DFT results

La3Au3Bi4 (space group I-43d), H_{i} by DFT-HSE06 (remark: further charges may be stable) => transition level above valence band (+1/-1) 0.69 eV, transition level below conduction band (+1/-1) 0.09 eV
Cu2MgSnTe4 (space group I-42m), F_{Te} by DFT-HSE06 (remark: further charges may be stable) => transition level above valence band (+1/-1) 0.38 eV, transition level below conduction band (+1/-1) 0.55 eV
BaMg3(CO3)4 (space group R32), v_{Ba} by DFT-HSE06 (remark: further charges may be stable) => transition level above valence band (0/-1) 0.89 eV, transition level below conduction band (0/-1) 5.93 eV
Sc2GeSe4 (space group Fd-3m), Ge_{Se} by DD-RSH-CAM => transition level above valence band (+1/0) 0.24 eV, transition level below conduction band (+1/0) 1.03 eV, transition level above valence band (0/-1) 0.69 eV, transition level below conduction band (0/-1) 0.58 eV, transition level above valence band (-1/-2) 0.84 eV, transition level below conduction band (-1/-2) 0.43 eV
In3PO4 (space group P6_3), Cu_{i} by DFT-HSE06 (remark: further charges may be stable) => transition level above valence band (+1/-1) 0.99 eV, transition level below conduction band (+1/-1) 0.19 eV
Cu2TiTe3 (space group C2/m), Eu_{Cu}, 4i site at (0.29, 0, 0.57) by DFT-HSE06 (remark: further charges may be stable) => transition level above valence band (+1/0) 0.17 eV, transition level below conduction band (+1/0) 0.23 eV
clinopyroxene zinc metasilicate, Cr_{Zn}, Wyckoff 4e, x = 0, y = 0.77, z = 0.25 by r2SCAN with HSE06 band edges => transition level above valence band (+3/+2) 0.16 eV
GaAl3Sb4 (space group P-43m), H_{i} by DD-RSH-CAM => transition level above valence band (+1/-1) 0.62 eV, transition level below conduction band (+1/-1) 0.61 eV
W2SeS3 (space group Pm), v_{W}, Wyckoff position 1b at (0.49, 0.5, 1.0) by DFT-HSE06 (remark: further charges may be stable) => transition level above valence band (0/-1) 0.37 eV, transition level below conduction band (0/-1) 1.17 eV, transition level above valence band (-1/-2) 0.79 eV, transition level below conduction band (-1/-2) 0.74 eV, transition level above valence band (-2/-3) 1.28 eV, transition level below conduction band (-2/-3) 0.26 eV
Rb2Mg5As4 (space group Cmcm), V on Mg's site, site 8f at 0 0.36 0.61 by DD-RSH-CAM => transition level above valence band (+1/0) 0.68 eV
(pentafluorophenyl)silver(I) (space group Cmcm), S_{F}, on the 8g position, fractional coordinates 0.24, 0.4, 0.25 by r2SCAN+rVV10 with HSE06 band edges => transition level above valence band (+1/0) 0.12 eV
BaSr2MgSi2O8 (space group P-3m1), v_{Ba} by DFT-HSE06 (remark: further charges may be stable) => transition level above valence band (0/-1) 0.89 eV, transition level below conduction band (0/-1) 5.77 eV
Na2LuMoO4(PO4) (space group Ibca), Mo_{Lu} by r2SCAN with HSE06 band edges => transition level above valence band (0/-1) 5.10 eV, transition level below conduction band (0/-1) 0.61 eV
TlDySe2 (space group R-3m), Tl_{Se} by DFT-HSE06 (remark: further charges may be stable; 4f levels left out) => transition level above valence band (+3/+2) 0.30 eV, transition level below conduction band (+3/+2) 1.40 eV, transition level above valence band (+2/+1) 0.37 eV, transition level below conduction band (+2/+1) 1.33 eV, transition level above valence band (+1/0) 0.52 eV, transition level below conduction band (+1/0) 1.18 eV
AgCuGa2Te2Se2 (space group C2), F on Se's site by DFT-HSE06 => transition level above valence band (+1/-1) 0.83 eV, transition level below conduction band (+1/-1) 0.36 eV
MgNb2O6 (space group Pbcn), Ti on Nb's site by r2SCAN with HSE06 band edges => transition level above valence band (+1/-1) 1.31 eV, transition level below conduction band (+1/-1) 3.89 eV
AgCu2PSe4 (space group I-42m), Ni on Cu's site by DFT-HSE06 => transition level above valence band (+1/0) 0.26 eV, transition level below conduction band (+1/0) 0.99 eV
MgPt3O6 (space group Cmmm), O vacancy, site 8p at 0.21 0.37 0 by DFT-HSE06 (remark: further charges may be stable) => transition level above valence band (0/-1) 0.33 eV, transition level below conduction band (0/-1) 1.00 eV
Te2SeO7 (space group Pmn2_1), Te_{i} by r2SCAN+rVV10 with HSE06 band edges (remark: further charges may be stable) => transition level above valence band (+2/0) 2.32 eV, transition level below conduction band (+2/0) 2.23 eV
aluminum orthovanadate (space group I-4), vanadium on the Al site by r2SCAN with HSE06 band edges (remark: further charges may be stable) => transition level above valence band (+2/+1) 1.77 eV, transition level below conduction band (+2/+1) 3.25 eV, transition level above valence band (+1/0) 2.89 eV, transition level below conduction band (+1/0) 2.13 eV
AcSF (space group P4/nmm), N_{S} by r2SCAN with HSE06 band edges (remark: further charges may be stable) => transition level above valence band (+3/+2) 0.13 eV
BaW2TeO9 (space group P21), Te on Ba's site by r2SCAN with HSE06 band edges (remark: further charges may be stable) => transition level above valence band (+2/0) 2.92 eV, transition level below conduction band (+2/0) 1.69 eV
CuHg2AlTe4 (space group Pmn21), La on Hg's site by DFT-HSE06 => transition level above valence band (+1/-1) 0.90 eV, transition level below conduction band (+1/-1) 0.11 eV
stannite copper zinc tin sulphide, Ni_{Sn} by DFT-HSE06 => transition level above valence band (-1/-2) 0.65 eV, transition level below conduction band (-1/-2) 0.51 eV